First-principles data

PBEsol ΔSCF on r²SCAN+rVV10 geometries predicts that a surface W atom (bonded to 10 W, and to S of the adsorbate; level with the adsorbate-free surface's top heavy atom; one of 2 alike) beside intact adsorbed PhSH on bare W(110) (coverage 0.88 per nm²) (remark: its lab check passed, but had no case like this; at best metastable, as a reacted form is lower) has a core-level W 4f7/2 binding energy (from the Fermi level, calibrated to one measured line) of 31.13 eV and a core-level W 4f7/2 binding-energy shift (relative to the substrate's own line) of -0.26 eV.